We ran ωB97M-V//ωB97X-D3(BJ) on the gas-phase silylation Pt(CH3)3Cp + Si2H6 → Pt(SiH3)(CH3)2Cp + SiH3CH3 (remark: not checked against measurements) and found that its enthalpy change of the reaction at 298 K is -127.0 kJ mol⁻¹, its Gibbs free energy change for the reaction at 100 °C and 1 bar is -123.3 kJ mol⁻¹, its Gibbs free energy change for the reaction at 200 °C and 1 bar is -122.0 kJ mol⁻¹, its Gibbs free energy change for the reaction at 300 °C and 1 bar is -120.6 kJ mol⁻¹ and its Gibbs free energy change for the reaction at 400 °C and 1 bar is -119.1 kJ mol⁻¹.

When an In atom (bonded to 4 O at 2.03 to 2.07 Å) in amorphous phase of In-Ga-Zn-O with 3:1:2 cation stoichiometry (no defects, quench #3) is calculated with r²SCAN (remark: such values missed their lab check, which had only other elements; a learned potential made the glass), the nuclear quadrupole interaction constant C_Q(¹¹⁵In) is -126 MHz and the EFG tensor asymmetry is 0.35.

When an N atom (in Br2H2HfN; bonded to 2 H and Hf; accepting an H bond from O) of the adsorbed product of the step O-HfBr3* + NH3 → O-HfBr2(NH2)* + HBr (earlier: HfBr4 binds at O-H and loses Br as HBr) on hydroxylated α-cristobalite SiO2(101) (single silanols, 4.9 OH/nm²) (surface coverage 0.61 nm⁻²) is calculated with HSE06 ΔSCF on r2SCAN+rVV10 geometries (remark: its lab check passed, but had no case like this; the product may have lower forms), the N 1s core-electron binding energy (CEBE) from the adsorbate-free substrate's vacuum level on a scale anchored to one measured line is 403.93 eV.

We ran RPBE on the Ru(10-11) surface vacancy (hcp phase) (ideal surface with the energetically preferred termination) (remark: the same calculation in r2SCAN missed its lab check on pure metals' adatoms) and found that its migration barrier along [010] is 1.00 eV, its activation energy Q for diffusion in the [010] direction, including formation and migration is 2.13 eV, its migration energy perpendicular to [010] is 1.31 eV and its E_f + E_m for diffusion perpendicular to [010] is 2.45 eV.

When a defect pair of interstitial N and a Sn substitutional in diamond cubic Si (charge 0, spin 1/2, about Cs symmetry, nucleus: Si with 1 N at 1.76 Å and 3 Si at 2.33 to 2.44 Å, 3.05 Å from the atom with the most spin) is calculated with HSE (remark: sensitive to the k-mesh; the isotropic part lacks core polarization), the ²⁹Si HFC A_xx (principal value of smallest magnitude) is -42.1 MHz, the ²⁹Si A-tensor principal component of second-largest magnitude is -42.8 MHz and the ²⁹Si principal hyperfine coupling constant of largest magnitude is -44.5 MHz.

We ran RPBE at r2SCAN's lattice on a defect pair of a vacancy on the Si sublattice and a F atom occupying a C lattice site in 4H-SiC (4H polytype, charge -3, C1 symmetry, atom: the defect's F, with 1 Si as neighbours) and found that its ω_E (stiffest axis, all other atoms clamped) is 585 cm^-1.

We ran HSE on KCu4S3 (P4/mmm) (at the r2SCAN equilibrium geometry) and found that its Fermi velocity averaged over the Fermi surface is 3.94 ×10⁵ m/s.

When the gas-phase reaction SiH4 + HF → SiH3F + H2 is calculated with PBE0-D3(BJ), the magnitude of the imaginary vibrational frequency at the first-order saddle point is 1140 cm^-1, the F···H separation in the TS structure for the bond undergoing scission is 1.215 Å, the Si···H separation in the TS structure for the bond undergoing scission is 1.698 Å, the interatomic distance of the forming hydrogen-hydrogen bond in the transition structure is 0.967 Å and the forming Si-F bond length in the transition state is 1.941 Å.

When Ir3Ge7-type Mo3Sb7 (at the r2SCAN equilibrium geometry) is calculated with LAK + Boltzmann transport with a constant mean free path (remark: the same calculation in r2SCAN missed its lab check), the weak-field ordinary Hall coefficient at 295 K is 1.37 ×10⁻¹⁰ m³/C.

We ran ωB97M-V//PBE0-D3(BJ) on the gas-phase reaction ZnMeEt → ZnHMe + C2H4 (remark: not checked against measurements) and found that its reaction enthalpy ΔH_r at T = 298 K is 99.2 kJ mol⁻¹, its reaction Gibbs energy, Δ_rG, at T = 298 K and p = 1 bar is 62 kJ mol⁻¹, its reaction Gibbs energy, Δ_rG, at T = 500 K and p = 1 bar is 36 kJ mol⁻¹ and its reaction Gibbs energy, Δ_rG, at T = 700 K and p = 1 bar is 9 kJ mol⁻¹.

When the perfect screw dislocation in Ge (Fd-3m) (Burgers vector 1/2⟨110⟩, line along ⟨110⟩, core structure: glide set, reconstructed with a double period, dipole array with cores 20 Å apart) is calculated with HSE06 on r2SCAN geometries (remark: the same calculation in r2SCAN missed its lab check; the lowest core is split in two, so its energy depends on the cell), the ΔE_core per unit dislocation length, referenced to the core configuration most stable in r2SCAN is 0.069 eV/Å.

When the dissociation of adsorbed CH2CHCHC into adsorbed CHCHCHC and H on the Al/Ni-terminated NiAl(110) surface is calculated with rev-vdW-DF2 (remark: not checked against measurements), the Δ_rE for separately adsorbed species is -0.01 eV.

We ran RPBE//rev-vdW-DF2 on the dissociation of adsorbed AlBrCl3 into adsorbed AlBrCl2 and Cl on the Al/Sc-terminated Al3Sc(111) surface and found that its forward barrier E_a,fwd, referenced to the adsorbed reactant is 0.39 eV.

When a surface W atom (bonded to 10 W, and to O and Cl of the adsorbate; 0.1 Å above the adsorbate-free surface's top heavy atom) beside the adsorbed product of the step MoO2Cl* → MoO2* + Cl* (earlier: MoO2Cl2 dissociates at its bond to Cl) on clean W(110) (surface coverage 0.88 nm⁻²) is calculated with r2SCAN on r2SCAN+rVV10 geometries (remark: the product may have lower forms), the Bader effective charge of tungsten in the ground state is 0.41 e and the Q_Bader of W (final state, incl. core-hole charge) is -0.13 e.

We ran r2SCAN ΔSCF on r2SCAN+rVV10 geometries on a surface O atom (bonded to H and Al, and to Al of the adsorbate; 0.5 Å below the adsorbate-free surface's top heavy atom) beside intact adsorbed AlEt3 on amorphous Al2O3 with a surface OH density of 7.2 nm⁻² (surface coverage 0.90 nm⁻²) (remark: its lab check passed, but had no case like this; one small patch, and a learned potential made the glass; the surface is metastable, as it has a lower form) and found that its O 1s core-electron binding energy (CEBE) from the adsorbate-free substrate's vacuum level on a scale anchored to one measured line is 537.37 eV, its O 1s binding energy shift relative to the substrate peak is 1.34 eV, its O 1s initial-state shift vs. the substrate line is 0.65 eV and its final-state (screening) contribution to the O 1s binding energy shift from the substrate line is 0.69 eV.

We ran rev-vdW-DF2 on Rh(hfac) adsorbed on Rh(211) (hfac: hexafluoroacetylacetonate) and found that its shortest adsorbate-surface Rh-Rh bond length is 2.54 Å, its shortest O–Rh bond length between adsorbate and surface is 2.18 Å, its shortest C–Rh bond length between adsorbate and surface is 2.10 Å, its length of the longest Rh-O bond within the adsorbed species is 2.19 Å, its length of the longest O-C bond within the adsorbed species is 1.36 Å and its longest intra-adsorbate C-C bond length is 1.54 Å.

We ran rev-vdW-DF2 on HCO adsorbed on Mo/Si-terminated tetragonal MoSi2(110) and found that its net atoms-in-molecules (AIM) charge of the adsorbate is -1.62 e, its ΔΦ upon adsorption (1 adsorbate per 1.25 nm²) is -0.05 eV and its largest harmonic frequency of the adsorbed species is 3024 cm^-1.

When a rutile TiO2 supercell (8 formula units) containing 1 oxygen vacancy and 2 In substituting for Ti (lowest-energy ordering found, stress-free Imm2 structure) is calculated with DD-PBE0 on r2SCAN+rVV10 geometries (remark: not checked against measurements), the calculated band-gap energy is 3.9 eV.

When Ta-doped InGaZnO4 (R3m, 25% of Ga sites substituted, 3.1×10²¹ cm⁻³) (crystal with separate Ga and Zn layers, neutral dopants in a periodic supercell, undoped r2SCAN lattice parameters, without SOC) is calculated with HSE06 on r2SCAN geometries (remark: not checked against measurements; the mass is rough, as the band is strongly mixed; dopant states pin the Fermi level, so the carrier count is an estimate), the band velocity relative to the undoped band's (corrected for the array's band folding, conduction band, at the level that 2 electrons per dopant would reach) is 0.84.

When O-site N in amorphous In-Ga mixed oxide ([In]:[Ga] = 2:1) (O site, d(O–Ga) = 1.87, 1.89 Å and d(O–In) = 2.41, 2.47 Å in the pristine structure) is calculated with HISS (remark: a learned potential made the glass; not checked against measurements, and a related check on crystals missed; one site in one model), the (+/-) transition level below the conduction band is 1.82 eV and the (+/-) transition level above the valence band is 1.54 eV.

We ran PBE0-D3(BJ)/SMD//B3LYP-D4 on the aqueous cleavage of the Si-Si bond of SiH(OH)-SiH2 in the ring SiH(OH)(SiH2)3 (a cluster model of amorphous silicon) by F⁻ (3 extra explicit H2O, [etchant] = 1 M, associative pathway) (remark: this method missed its lab check; in ωB97M-V/SMD it lies below a neighboring minimum, so is no barrier from that side) and found that its ΔG(TS2, Si–Si cleavage) vs. separated reactants at 25 °C is 20.7 kJ mol⁻¹.

When a Si dangling bond (backed by three Si, a centre of the Pb family) near the interface of Si(110)/SiO2 system (0.7 Å into the Si from interface 2, total charge 0, reaction: Si• + HF → Si-F + H) is calculated with RPBE (remark: one path at one site in one model; the released atom ends up bonded, not free; an end point may not be fully relaxed; more than one step, with one saddle converged; not checked against measurements), the activation energy of the reverse reaction is 0.93 eV.

We ran LAK on r2SCAN geometries on a Ga atom (bonded to 4 O; 3.16 Å from the defect) at an O vacancy (charge +2; the missing O was bonded to 2 In and 1 Ga; nearest metals In at 2.4 Å, Ga at 2.6 Å, Ga at 2.8 Å, In at 3.0 Å and Ga at 3.2 Å) in amorphous phase of In-Ga-Zn-O with 1:2:1 cation stoichiometry (remark: such values missed their lab check; a learned potential made the glass) and found that its quadrupole interaction constant C_Q of the ⁷¹Ga nucleus is -9.4 MHz.

When a Zn atom (bonded to 4 O; to 5 O without the defect; 3.51 Å from the defect) at an O vacancy holding two H (charge +2; as one H on metal and a hydroxyl; the missing O was bonded to 4 In; nearest metals In at 1.9 Å, In at 2.2 Å, In at 2.3 Å, In at 2.3 Å and Zn at 3.5 Å) in amorphous indium zinc oxide with an atomic In:Zn ratio of 1:1 is calculated with HSE06 on r2SCAN geometries (remark: such values missed their lab check; a learned potential made the glass), the ⁶⁷Zn NMR quadrupolar coupling parameter C_Q is 19.3 MHz.

When an O atom (bonded to 2 In and 1 Zn at 1.87 to 2.17 Å) in amorphous indium zinc oxide with an atomic In:Zn ratio of 2:1 (no defects, quench #1) is calculated with r²SCAN (remark: such values missed their lab check; a learned potential made the glass), the NQCC C_Q for ¹⁷O is 5.19 MHz and the EFG tensor asymmetry is 0.53.

When gaseous Zr(NHMe)4 (name: tetrakis(methylamido)zirconium) is calculated with ωB97M-V//ωB97X-D3(BJ), the contribution of nitrogen 2p atomic orbitals to the molecular orbital that loses an electron on vertical ionization is 82 %, the contribution of hydrogen 1s atomic orbitals to the molecular orbital that loses an electron on vertical ionization is 10 %, the contribution of zirconium 4d atomic orbitals to the molecular orbital that loses an electron on vertical ionization is 4 % and the r_rms of the orbital vacated on vertical ionisation is 2.0 Å.

When the reaction Si-OH + H2O → Si-OH + H2O of one molecule with one Si-OH bond in amorphous SiO2 (OH/Si = 1/6, modeled as Si36O75H6) (at one 1.6 Å bond picked as typical, with the attacked Si bonded to 4 O, and the leaving O to 1 H and 1 Si at an angle of 126° to the bond, in the product) is calculated with r2SCAN+rVV10 (remark: the glass is a bond-switching model), the d(Si–O) between the attacked atom and the O from the molecule is 1.60 Å.

We ran r²SCAN on an O atom (bonded to 3 In and 1 Zn; 2.86 Å from the defect) at an O vacancy holding one H (charge -1; as H on metal; the missing O was bonded to 3 In and 1 Zn; nearest metals In at 1.7 Å, In at 2.0 Å, In at 2.3 Å, In at 3.5 Å and In at 3.9 Å) in amorphous In-Ga-Zn oxide (In:Ga:Zn = 10:1:1) (remark: not checked against measurements; a learned potential made the glass; it may ionize in a larger cell; metals trap two of the electrons, and in HSE06 such forms are almost never as stable as charge +1; without the cell's charged background, about 0.2 eV higher per unit of positive charge; with the core hole its sign may differ) and found that its initial-state O 1s core-level binding energy shift relative to the O average in the defect-free film is -0.13 eV and its change in the atom's initial-state O 1s binding energy on introducing the defect is 0.08 eV.

We ran r2SCAN-D4//PBE0-D3(BJ) on the gas-phase reaction MoO2Cl2 → MoOCl2 + O (remark: not checked against measurements) and found that its reaction enthalpy Δ_rH at T = 298 K is 624.8 kJ mol⁻¹.

We ran PBEsol ΔSCF on r2SCAN+rVV10 geometries on a C atom (in C6H14NSi; bonded to H, N and 2 C; one of 2 alike) of reacted SiH3(NiPr2) (split into C6H14NSi (on Ir) and 3 × H (on Ir)) on bare Ir(111) (coverage 0.98 per nm²) (remark: not checked against measurements; other products may be lower; the hole is probably overscreened in this small cell; a charge-transfer final state, so the main line may lie higher) and found that its core-level C 1s binding-energy shift (relative to C bonded to H, N and 2 C in gaseous SiH3(NiPr2), after adding the adsorbate-free surface's work function) is 0.20 eV.

When the dissociation of gaseous ZrF into Zr and F atoms is calculated with B2GP-PLYP-D3(BJ)//ωB97X-D3(BJ) (remark: not checked against measurements; a ground state's spin is unsure; spin-contaminated; an atom's spin-orbit lowering may be too small), the bond dissociation energy at 0 K is 6.30 eV.

We ran r2SCAN-D4//ωB97X-D3(BJ) on the H-loss channel forming SiH(NiPr2)⁻ in DEA to gaseous SiH2(NiPr2) (remark: not checked against measurements) and found that its thermodynamic threshold (T = 0 K) is 2.05 eV.